First-principles data

Within r2SCAN+rVV10, Fm-3m Pt(110) on Cmcm ScSi(010) is found to have an ideal work of separation (W_sep) of 5.36 J m⁻², a shortest film–substrate distance of 2.31 Å and a contact potential difference (CPD) of 2.79 eV.
Ti2O(10-10) on an AuSn4(010) substrate was studied in r2SCAN+rVV10, where its ideal work of separation (W_sep) equals 2.91 J m⁻², its shortest film–substrate distance equals 2.53 Å and its contact potential difference (CPD) equals -0.609 eV.
Ni3Sn4(001) on a Sc4C3(110) substrate was studied in r2SCAN+rVV10 (remark: this method failed a lab check: work of separation), where its ideal work of separation (W_sep) equals 2.21 J m⁻².
F-43m DyNiSb(100) on P4/nmm BiOBr(001) was studied in r2SCAN+rVV10, where its ideal work of separation (W_sep) equals 0.668 J m⁻², its shortest film–substrate distance equals 2.52 Å and its interfacial dipole energy equals -0.883 eV.
Within r2SCAN+rVV10, trigonal La2O3(0001) on a SrIn2O4(100) substrate, coincidence cell 2 is found to have an ideal work of separation (W_sep) of 1.55 J m⁻², a shortest film–substrate distance of 2.07 Å and an interfacial dipole energy of -0.517 eV.
ScPd3(111) on a HgIn(01-12) substrate was studied in r2SCAN+rVV10, where its ideal work of separation (W_sep) equals 2.43 J m⁻², its shortest film–substrate distance equals 2.67 Å and its contact potential difference (CPD) equals 0.471 eV.
Te3SeO8(001) on a CuInSe2(110) substrate was studied in r2SCAN+rVV10, where its ideal work of separation (W_sep) equals 0.266 J m⁻², its shortest film–substrate distance equals 2.20 Å and its interfacial dipole energy equals -1.18 eV.
HfMo2(100) on a PtSn(10-10) substrate was studied in r2SCAN+rVV10, where its ideal work of separation (W_sep) equals 3.55 J m⁻², its shortest film–substrate distance equals 2.66 Å and its contact potential difference (CPD) equals -0.748 eV.
SrMg2N2(0001) on a BP(110) substrate was studied in r2SCAN+rVV10, where its ideal work of separation (W_sep) equals 0.745 J m⁻², its shortest film–substrate distance equals 2.59 Å and its interfacial dipole energy equals -1.31 eV.
RbErS2(10-14) on a BaSnO3(110) substrate was studied in r2SCAN+rVV10, where its ideal work of separation (W_sep) equals 0.846 J m⁻², its shortest film–substrate distance equals 2.21 Å and its interfacial dipole energy equals -0.114 eV.
Pnma Cr3C2(001) on Fm-3m Au(110) was studied in r2SCAN+rVV10, where its ideal work of separation (W_sep) equals 3.28 J m⁻², its shortest film–substrate distance equals 2.65 Å and its contact potential difference (CPD) equals -0.510 eV.
Within r2SCAN+rVV10, P63/mmc MnTe(10-12) on Fd-3m Si(110) is found to have an ideal work of separation (W_sep) of 1.24 J m⁻², a shortest film–substrate distance of 2.50 Å and an interfacial dipole energy of -0.788 eV.
Within r2SCAN+rVV10, V2GaC(10-10) on a ZnTe(110) substrate (remark: this method failed a lab check: work of separation) is found to have an ideal work of separation (W_sep) of 0.677 J m⁻².
Within r2SCAN+rVV10, Fm-3m Li2O(111) on F-43m CdSe(111)A is found to have an ideal work of separation (W_sep) of 0.506 J m⁻², a shortest film–substrate distance of 2.41 Å and an interfacial dipole energy of -1.67 eV.
K2PtS2(013) on a Si(110) substrate, coincidence cell 3 was studied in r2SCAN+rVV10, where its ideal work of separation (W_sep) equals 1.00 J m⁻², its shortest film–substrate distance equals 2.25 Å and its interfacial dipole energy equals -2.37 eV.
P63/mmc Co(10-10) on Fd-3m YPt2(100) was studied in r2SCAN+rVV10, where its ideal work of separation (W_sep) equals 3.36 J m⁻², its shortest film–substrate distance equals 2.41 Å and its contact potential difference (CPD) equals 0.426 eV.